Task: estimate the r²SCAN, under hydrostatic pressure result for chalcopyrite ZnSiSb2.
Answer: bulk modulus under hydrostatic pressure 57 GPa